| compound | symmetry | method | result |
|---|---|---|---|
| monoclinic Zn3AsICl2 | Pm | r²SCAN+rVV10 | hole effective mass along the b axis 0.15 mₑ; m_h at 6° to [001] 1.7 mₑ; hole effective mass at 6° from the a* axis 3.4 mₑ |
| monoclinic CaP2O6 (calcium metaphosphate) | Cc | r2SCAN | hole mass m_h at 3 degrees from [10−1] 36 mₑ; hole effective mass along the b axis 50 mₑ |
| CrSnO4 | C2/m | r²SCAN+U | hole effective mass at 27° from the normal to the ab plane 0.79 mₑ; hole effective mass along the b axis 2.1 mₑ; hole mass m_h at 2 degrees from [10−1] 2.5 mₑ |
| monoclinic Na5EuNbP4 | Cc | r2SCAN | m_h* (⊥ ab plane) 22 mₑ |
| K2CuH2F8 | P21/c | r2SCAN | hole effective mass along the b axis 13 mₑ; m_h at 4° to [001] 18 mₑ; hole effective mass at 4° from the a* axis 48 mₑ |
| tetragonal MnGeOSe | P4/nmm | r²SCAN+rVV10 | effective hole mass parallel to the ab plane 0.21 mₑ |
| hexagonal SrYSi4N7 | P63mc | r2SCAN | effective hole mass parallel to the ab plane 5.8 mₑ; hole effective mass along c 0.82 mₑ |
| monoclinic silicon diphosphate | - | r2SCAN | a-axis hole effective mass 3.1 mₑ; hole effective mass along the b axis 45 mₑ |
| Tl3Tm3PaS8 | R-3m | r²SCAN+rVV10 | hole effective mass along c 20 mₑ |
| triclinic Ti2O(PO4)2 | P-1 | r2SCAN | valence-band hole effective mass at an angle of 45° to a 6.3 mₑ; effective hole mass along a direction 34 degrees from the crystallographic b axis 14 mₑ; m_h at 40° to [001] 29 mₑ |
| trigonal Dy2CF2 | P-3m1 | r2SCAN | effective hole mass parallel to the ab plane 1.6 mₑ; hole effective mass along c 15 mₑ |
| rhombohedral Mg3(BO3)2 (trimagnesium diborate) | R-3c | r2SCAN | effective hole mass parallel to the ab plane 1.1 mₑ; hole effective mass along c 20 mₑ |
| monoclinic Tl2Y2ZrSe6 | C2/m | r²SCAN+rVV10 | m_h* (⊥ ab plane) 0.22 mₑ; hole effective mass along the b axis 0.64 mₑ; a-axis hole effective mass 0.95 mₑ |
| Cs3BaNi2F9 | P-3m1 | r²SCAN+U | effective hole mass parallel to the ab plane 34 mₑ |
| monoclinic Rb2LaBiSe4 | P2/m | r²SCAN+rVV10 | a-axis hole effective mass 0.40 mₑ; hole effective mass along the b axis 3.0 mₑ; m_h* (⊥ ab plane) 9.0 mₑ |
| orthorhombic LaMnInTe3 | Cmcm | r²SCAN+rVV10 | a-axis hole effective mass 0.34 mₑ; hole effective mass along the b axis 1.0 mₑ; hole effective mass along c 1.1 mₑ |